Crystal & Space group & Case & Theory & Remark & Atomic spin population (Voronoi partitioning) [electrons] \\
\hline
baddeleyite (ZrO$_2$) & - & silicon-for-zirconium substitution adjacent to a carbon-for-oxygen substitution, charge +1, spin 1/2, on the O site with 4 Zr at a mean 2.21 Å, about C1 symmetry, nucleus: Si with 3 O at 1.64 to 1.67 Å and 1 C at 1.86 Å, part of the defect, 1.86 Å from the atom with the most spin & r2SCAN on HSE06 geometries & this charge is never the stable one & 0.023 \\
monoclinic HfO2 & P21/c & Ca on Hf's site next to Si on Hf's site, charge -1, spin 1/2, about C1 symmetry, nucleus: Hf with 7 O at 2.02 to 2.33 Å, 3.54 Å from the atom with the most spin & DD-PBE0 on HSE06 geometries & this charge is never the stable one & -0.001 \\
β-SiC & - & gold-for-silicon substitution, 3C polytype, charge -2, spin 1/2, about Cs symmetry, nucleus: Si with 4 C at 1.81 to 1.90 Å, 4.99 Å from the atom with the most spin & r2SCAN on HSE06 geometries & - & 0.009 \\
HfZrO4 & Pc & La on Hf's site next to interstitial H, polar orthorhombic phase, Hf and Zr in alternate (001) planes, charge +1, spin 1/2, about C1 symmetry, nucleus: Hf with 7 O at 2.03 to 2.25 Å, 2.09 Å from the atom with the most spin & PBEsol on HSE06 geometries & a lower, rearranged state exists & -0.008 \\
wurtzite GaN & - & scandium-for-gallium substitution adjacent to an iron-for-gallium substitution, charge 0, spin 5/2, about C1 symmetry, nucleus: Ga with 4 N at 1.94 to 1.95 Å, 3.21 Å from the atom with the most spin & r2SCAN on HSE06 geometries & - & 0.011 \\
diamond cubic Si & - & chromium interstitial adjacent to indium on a lattice site, charge +1, spin 2, about Cs symmetry, nucleus: Si with 4 Si at 2.33 to 2.36 Å, 4.89 Å from the atom with the most spin & DD-PBE0 on HSE06 geometries & - & 0.023 \\
zinc-blende GaAs & - & gallium vacancy adjacent to a silicon-for-arsenic substitution, charge -1, spin 1/2, about Cs symmetry, nucleus: Si with 3 Ga at 2.40 Å, part of the defect, 4.15 Å from the atom with the most spin & PBEsol on HSE06 geometries & this charge is never the stable one; not a gapped ground state in this method & 0.010 \\